Formula  Space group  Functional  Lowest Γ-point phonon frequency excluding acoustic modes (imaginary reported as negative) [cm-1]  Average high-frequency dielectric constant  Polarization-averaged long-wavelength refractive index
potassium yttrium bismuth sulfide K2YBiS4  No. 10  DFT-PBEsol  59.78  6.114  2.473